DFT results

* TaMoS3Se (space group P3m1): DFT (LDA) near-Fermi-level density of states (DOS, window half-width ≈ 0.4 eV) 0.344 states/eV per atom
* hcp Au (space group P63/mmc), In substituting for Au, 1 in 36: PET-OMat-S (machine-learned potential) energy of substitution -0.69 eV
* BiCuSeO (space group P4/nmm), (100) surface, 9.7 Å film: DFT (LDA) (remark: doubtful: it includes the strain energy of another functional's geometry) surface energy per unit area 0.66 J/m2
* TiSiC₂ (space group P6₃mc), (112̄0) surface, film thickness 4.8 Å: DFT (PBE) (remark: doubtful: the gap is so narrow that the bands may be crossed or inverted) computed lowest direct band-gap energy E_dir 0.311 eV
* KYF₄, (112̄0) slab, approximately 8 Å thick, indexed in the ordered unit cell, with Na on the outermost K sites: DFT (PBE) electron affinity (EA) 1.51 eV
* CdZnSSe (space group Pmc2₁), (010) surface, film thickness 7.0 Å: DFT (PBEsol) electron affinity (EA) 4.01 eV
* Na₄H₃F (space group Pm3̄m): PW91 hole eff. mass (directional harmonic avg.) 1.508 mₑ, Hill-averaged shear modulus G_H 21.52 GPa, polycrystalline Young's modulus (Hill) 51.56 GPa, maximum phonon frequency at Γ (simulation cell) 839.4 cm⁻¹, mixing enthalpy with respect to Fm3̄m NaF and Fm3̄m NaH 5.335 meV/atom, Voigt-Reuss-Hill Poisson ratio ν_VRH 0.198
* Ca2HfRuO6 (space group I4/m): DFT (PBE) total magnetic moment per atom 0.20 Bohr magnetons per atom
* Sc₃AlInN₅ (space group Imm2): DFT (PBEsol) mean separation ⟨d⟩ between aluminum and its 6 closest neighbors 2.148 angstrom
* Ni₃Sn (space group P6₃/mmc), (0001) surface, film thickness 6.3 Å: DFT (PBEsol) (remark: doubtful) near-Fermi-level density of states (DOS, window half-width ≈ 0.2 eV) 1.057 states/eV per atom
* beta-GaS, atomically thin sheet, 4L: PBE0@PBE electron affinity (EA) 3.43 eV
* Sc4AlN5 (space group Immm), (010) surface, 6.7 Å film: PET-OMAD-S (machine-learned potential) surface energy per unit area 1.25 J/m2
* HfSnSeS₃, atomically thin sheet: r²SCAN+D3(BJ) ionisation energy 6.54 eV
* NbRu2Al (space group Fm-3m), (110) surface, 4.4 Å film: DFT (PBE) electron work function 4.59 eV
* Ba₂PCl (space group R3̄m), (112̄0) surface, film thickness 9.2 Å: DFT (r2SCAN) electron affinity (EA) 1.51 eV
* MgZnSi₂N₄ (space group Pc), C replacing N (C_N) (site 4 of 4), substitution level 1/16: DFT (PBE) net magnetic moment of the simulation cell (spin only) 1 μB, maximum site-projected spin moment 0.491 μB